Computed values

When triclinic NaCu2PaCl8 (sodium copper protactinium chloride) in P-1 is calculated with r2SCAN + SOC, the valence spin splitting is 0.00 meV, the valence spin splitting coefficient α is 0.00 eV Å, the conduction spin splitting is 0.00 meV and the conduction spin splitting coefficient α is 0.00 eV Å.